Calculated properties

Compound  Symmetry  Functional  Result
SrPtIn  Pnma  r²SCAN  mean Bader charge on strontium atoms 1.36 e; mean Bader charge on platinum atoms -1.58 e; mean Bader charge on indium atoms 0.22 e
MgFeGeO4  Imma  r2SCAN+U  G-modulus 85.4 GPa; modulus of elasticity in tension 221 GPa; Poisson's ratio (μ) 0.30; volumetric mass density 4.95 g/cm3; bulk modulus 181 GPa; universal elastic anisotropy (AU) 0.16